Calculated properties

Calculations on one W atom adsorbed on the Pt(111) slab with an applied equibiaxial tensile strain of 1.5% with DFT-PBEsol yield a nearest-neighbor Pt distance at the saddle point of the minimum-barrier hop of 2.30 Å, a height h at the TS of the most favorable hop, above the top atom of the clean surface of 1.50 Å, an atoms-in-molecules (AIM) charge at the saddle point of the minimum-barrier hop of 1.04 e and an unsigned Hirshfeld spin moment of the adatom in the transition state for the easiest hop of 0.00 μB.